Simulation summary

| Formula | System | Functional | Remark | Share of the named motion in the band [%] |
|---|---|---|---|---|
| α-cristobalite SiO₂(101) with a single-silanol density of 4.9 nm⁻² | band of the symmetric Si-N stretch of N bonded to two C and Si (mixed with the Si-C stretch of CH3 bonded to Si; symmetric N-C stretch of CH3 bonded to N; one mode per cell) at the reacting site after the step O-H* + SiMe2(NMe2)2 → O-SiMe(NMe2)2* + CH4, simulation cell of 1.6 nm² | r²SCAN+rVV10 | the product may have lower forms; less sure, as it couples to atoms that were held | 37 |